DFT results

Task: estimate the MACE-MPA-0 (machine-learned potential) result for La2CoIr3B4C2 in P-4m2, No. 115.
Answer: energy relative to the C222 order 3.377 meV/atom

Q: What does HSE06 give for TaNb2Si6 in I212121, No. 24 (I212121-ordered, unlike-pair fraction 67%) (remark: doubtful: it includes the strain energy of another functional's geometry)?
A: The energy relative to the C222 order is 0.075 meV/atom.

Task: estimate the LDA result for Zn3STe2 in C222 (P2 order) (remark: doubtful: it includes the strain energy of another functional's geometry).
Answer: energy relative to the C222 order 0.051 meV/atom

Q: What does HISS give for Lu2Co3NiSi4 in Ibam (Ibam order with 50% unlike pairs) (remark: doubtful: it includes the strain energy of another functional's geometry)?
A: The energy relative to the C222 order is -2.754 meV/atom.

Task: estimate the MS0 result for In2Ga3AlAs6 in C2, No. 5 (C2-ordered, unlike-pair fraction 36%) (remark: doubtful: it includes the strain energy of another functional's geometry).
Answer: energy relative to the C222 order -1.617 meV/atom

Q: What does HISS give for Ta2Ni3PdAu2 in Ibam, No. 72 (Ibam-ordered, unlike-pair fraction 25%) (remark: doubtful: it includes the strain energy of another functional's geometry)?
A: The energy relative to the C222 order is -35.61 meV/atom.

Q: What does HSE06 give for Mn2Al3Ga3 in P2/m, No. 10 (remark: doubtful: it includes the strain energy of another functional's geometry)?
A: The energy relative to the C222 order is 7.879 meV/atom.

Task: estimate the r2SCAN result for Ca2Al3Ga5 in P2, No. 3 (remark: doubtful).
Answer: energy relative to the C222 order 57.40 meV/atom